Crystal	Case	Theory	Remark	Result
homogeneous gas-phase protolytic reaction between Ti(CH₃)Cl₃ and H₂O₂ producing Ti(OOH)Cl₃ and CH₄	-	ωB97M-V//ωB97X-D3(BJ)	this method missed its lab check on activation energies	Δ‡H at 298 K (singlet PES, referenced to separated reactants) 34.6 kJ/mol
reaction Rh(MeCp)(chd)* → Rh(cyclo[CH2CHCHCHCHCH])(MeCp)* + H* on Rh(111) precovered with 1.3 (MeCp) per nm²	1.57 nm² cell, chd: 1,3-cyclohexadiene	RPBE//rev-vdW-DF2	any barrier to entering the layer is left out	saddle-point energy with respect to the gaseous reactant 1.57 eV